Simulation summary

Compound & Symmetry & expt. & Functional & Remark & Formation energy [eV/atom] \\
\hline
Bi2 Br1 Cl1 O4 Sr2 & No. 38 & - & GGA-PBE & - & -2.0 \\
beta-PbO & No. 57 & formation enthalpy = -217.3 kJ/mol (massicot, 298 K) & LDA & doubtful: it includes the strain energy of another functional's geometry & -1.3 \\
O3 Sn2 Zn1 & No. 8 & - & GGA-PBE & - & -1.2 \\
marcasite-type RuAs2 & Pnnm & - & GGA-PBE & doubtful: it includes the strain energy of another functional's geometry & -0.3 \\
Na1 O6 Sb1 Sr3 & No. 167 & - & GGA-PBE & - & -2.3 \\
As2 Ga2 In2 P1 Sb1 & No. 6 & - & r²SCAN & doubtful: it includes the strain energy of another functional's geometry & -0.3 \\
chalcopyrite AgGaSe2 & - & formation enthalpy = -239.4 kJ/mol (298 K, EMF) & PET-MAD-S 1.6 (machine-learned potential) & - & -0.5 \\
La1 Os2 Si2 & No. 139 & - & BLYP & doubtful: it includes the strain energy of another functional's geometry & -0.6 \\
orthorhombic Cu2GeSe3 & - & formation enthalpy = -173.9 kJ/mol, or -0.3004 eV/atom (298 K, EMF) & r²SCAN & doubtful: it includes the strain energy of another functional's geometry & -0.3 \\
Ge1 Pt2 Si1 & No. 8 & - & MACE-MPA-0 (machine-learned potential) & - & -0.6 \\
Br1 I11 Mg4 Pb2 & No. 6 & - & PBE+D3(BJ) & - & -1.2 \\
As2 In6 P1 Sb3 & No. 8 & - & GGA-PBE & - & 0.0 \\
rutile OsO2 & - & formation enthalpy = -70.4 kcal/mol (298 K) & MACE-MPA-0 (machine-learned potential) & - & -1.1 \\
TiSi & Cmmm & TiSi (Pnma): formation enthalpy = -0.853 eV/atom (298 K) & GGA-PBE & doubtful: it includes the strain energy of another functional's geometry & -0.5 \\
Co1 Ir1 Si4 & No. 166 & - & MACE-MPA-0 (machine-learned potential) & - & -0.5 \\
Al2 Ga1 In1 Sb4 & No. 121 & - & PET-OMat-S (machine-learned potential) & - & -0.1 \\
Cu2 N2 Sr1 & No. 10 & - & GGA-PBEsol & - & 0.1 \\
Ge1 O4 Si1 & No. 20 & - & GGA-PBE & - & -2.1 \\
Si2AsP & Cm & - & PBE+D3(BJ) & - & -0.1 \\
Al1 B1 N2 & No. 31 & - & r²SCAN & doubtful: it includes the strain energy of another functional's geometry & -1.1 \\
Br3 Cl3 Cu2 K1 Rb1 & No. 8 & - & GGA-PBEsol & - & -1.1 \\
S1 Se5 & No. 5 & - & PBE+D3(BJ) & - & 0.0 \\
Li4WO4 & I4/m & - & GGA-PBE & doubtful: it includes the strain energy of another functional's geometry & -1.9 \\
Ba2 S3 Zn1 & No. 62 & - & PET-MAD-S 1.6+D3(BJ) (machine-learned potential) & - & -2.1 \\